According to r2SCAN+rVV10, a hydrogen atom occupying a tellurium lattice site ($\mathrm{H_{Te}}$) in BiSbTe$_3$ (No. 10) (ordered alloy, Wyckoff 2n, coordinated by 1 Sb and 2 Bi at an average distance of 3.04 Å) has a Bader charge of the H atom in charge state +1 of -0.35 e and a Bader charge of the H atom in charge state -1 of -0.33 e. According to r2SCAN+rVV10, interstitial H in GaAlSb2 (P-4m2) (an ordered alloy) has a Bader charge of the H atom in charge state +1 of -0.38 e and a Bader charge of the H atom in charge state -1 of -0.83 e. According to LAK, interstitial H in a stack of amorphous ZrO2 between TiN(001) electrodes with 5.2 more O per nm² (2.7 Å inside the electrode from interface 1, 8.6×10¹³ per cm²) (remark: one site in one model) has a Bader effective charge of the H atom (negative = electrons gained) of 0.14 e.